First-principles data

## carbon dangling bond (C on a top-layer Si site, with three C neighbors) near the interface between SiO2 and the polar faces of 4H-SiC (model 4), 0.9 Å into the 4H-SiC from interface 1, the Si face, (0001), of 4H-SiC against SiO2, total charge +1, reaction: C-H → bare C + H in a nearby bond
r²SCAN results
remark: one path at one site in one model; the bonds that change differ from those named; the same calculation in HSE06 missed its lab check
energy of the transition state relative to the neutral passivated site alone and a hole at the valence edge of 4H-SiC: 2.41 eV
energy of the final state relative to the neutral passivated site alone and a hole at the valence edge of 4H-SiC: 2.28 eV